{"formula": "ordered Zr0.5Ti0.5CoNi6", "sg": "I4/mmm, #139", "xc": "LDA", "MCA energy (positive for easy-axis anisotropy) [meV atom⁻¹]": -0.055, "magnetocrystalline anisotropy energy density (positive for an easy axis) [MJ/m³]": -0.811, "orbital magnetic moment μ_L of the most magnetic species [μ_B]": 0.132, "ΔE_mix vs. P4/mmm TiCoNi6 and P4/mmm ZrCoNi6 [meV atom⁻¹]": 3.609, "Poisson's ratio (Hill)": 0.321, "longitudinal sound velocity v_l (polycrystalline) [km s⁻¹]": 6.232}
{"formula": "NiAu", "sg": "P4/nmm", "case": "(001) surface, 20.8 Å film", "xc": "PBEsol", "remark": "doubtful", "MCA energy (positive for easy-axis anisotropy) [meV atom⁻¹]": 0.168, "magnetocrystalline anisotropy energy per unit film area (positive for an easy axis) [mJ/m²]": 4.073}
{"formula": "hcp cobalt(0001)", "sg": "P63/mmc, #194", "case": "film thickness 6.0 Å", "xc": "PBEsol", "remark": "doubtful", "MCA energy (positive for easy-axis anisotropy) [meV atom⁻¹]": 0.159, "magnetocrystalline anisotropy energy per unit film area (positive for an easy axis) [mJ/m²]": 1.469}
{"formula": "Mn4Fe3RuNi4Ga4", "sg": "P-43m", "xc": "LDA", "MCA energy (positive for easy-axis anisotropy) [meV atom⁻¹]": 0.000, "magnetocrystalline anisotropy energy density (positive for an easy axis) [MJ/m³]": 0.000, "orbital magnetic moment μ_L of the most magnetic species [μ_B]": 0.024, "ΔE_mix vs. F-43m MnRuNiGa and F-43m MnFeNiGa [meV atom⁻¹]": 0.239, "Poisson's ratio (Hill)": 0.329, "longitudinal sound velocity v_l (polycrystalline) [km s⁻¹]": 6.142}